Calculations on Rh5PtNi4 [P3m1] (-1.2% uniaxial strain along [0001]) with GGA-PBEsol yield a mean lateral strain ε_lat of 0.346 %.
Calculations on CoPdAu2In [P3m1] (under uniaxial strain of +2% in the [0001] direction) with r²SCAN yield a mean lateral strain ε_lat of -0.790 %.
With HSE, we obtain for NiMoF6 [R-3] (under uniaxial strain of +2.4% in the [0001] direction) a mean lateral strain ε_lat of -1.202 %.
Calculations on 1T-PtSe2 [P-3m1] (-1% uniaxial strain along [11-20]) with r2SCAN+D3(BJ) yield a mean lateral strain ε_lat of 0.597 %.
With GGA-PBEsol, we obtain for SmCo2P2 [I4/mmm] (-0.8% uniaxial strain along [001]) a mean lateral strain ε_lat of 0.198 %.
With GGA-PBEsol, we obtain for Gd6CoTe2 [P-62m] (under uniaxial strain of -2% in the [0001] direction) a mean lateral strain ε_lat of 0.533 %.
Calculations on La2Pt2CuAuZn4 [P-4m2] (under uniaxial strain of +1.5% in the [110] direction) with r²SCAN yield a mean lateral strain ε_lat of -0.700 %.
With HSE, we obtain for InSiO3 [P-31m] (under uniaxial strain of -2% in the [1-100] direction) a mean lateral strain ε_lat of 0.614 %.
With r²SCAN, we obtain for BaCu3O4 [Cmmm] (-2.25% uniaxial strain along [100]) (remark: doubtful: the cells may be in different spin or electronic states, so their differences needn't come from the stated change) a mean lateral strain ε_lat of 0.919 %.
Calculations on Ta3Cr2Mo4 [P-3m1] (+2.25% uniaxial strain along [1-100]) with r²SCAN yield a mean lateral strain ε_lat of -0.778 %.
With r²SCAN, we obtain for Hg3Zn5S6Te2 [P3m1] (under uniaxial strain of -1% in the [0001] direction) a mean lateral strain ε_lat of 0.302 %.
With r²SCAN, we obtain for Ru2NiAl2 [I4mm] (-1.2% uniaxial strain along [001]) a mean lateral strain ε_lat of 0.458 %.
With r²SCAN, we obtain for NbMoIr6 [P-6m2] (under uniaxial strain of +0.8% in the [1-100] direction) a mean lateral strain ε_lat of -0.184 %.
Calculations on Sn9Si2C [P3m1] (under uniaxial strain of -1.6% in the [1-100] direction) with r²SCAN yield a mean lateral strain ε_lat of 0.394 %.
With GGA-PBEsol, we obtain for ThBi [R-3m] (under uniaxial strain of +2% in the [0001] direction) a mean lateral strain ε_lat of -0.883 %.
Calculations on LaMnSiN [P4/nmm] (under uniaxial strain of -2.4% in the [001] direction) with GGA-PBEsol yield a mean lateral strain ε_lat of 0.773 %.
Calculations on ScCr2AlO6 [R3] (-0.8% uniaxial strain along [0001]) with GGA-PBEsol yield a mean lateral strain ε_lat of 0.232 %.
With r²SCAN, we obtain for delafossite PdCoO2 [R-3m] (under uniaxial strain of -1% in the [0001] direction) a mean lateral strain ε_lat of 0.301 %.
Calculations on Mo2Ga2C [P63/mmc] (-0.8% uniaxial strain along [0001]) with r²SCAN yield a mean lateral strain ε_lat of 0.266 %.
With r²SCAN, we obtain for ZrHf4Co [P4/mmm] (+1.2% uniaxial strain along [001]) a mean lateral strain ε_lat of -0.431 %.
With HSE, we obtain for Hg3Zn2S5 [I-4m2] (under uniaxial strain of +0.5% in the [001] direction) a mean lateral strain ε_lat of -0.199 %.
With r2SCAN+D3(BJ), we obtain for Ta2SiSeTe [P3m1] (under uniaxial strain of -1% in the [1-100] direction) a mean lateral strain ε_lat of 0.246 %.
With r²SCAN, we obtain for Nb3MoRu2 [P4/mmm] (under uniaxial strain of +0.75% in the [001] direction) a mean lateral strain ε_lat of -0.221 %.
Calculations on Cd5MgSe4Te2 [P3m1] (+1.6% uniaxial strain along [11-20]) with HSE yield a mean lateral strain ε_lat of -0.551 %.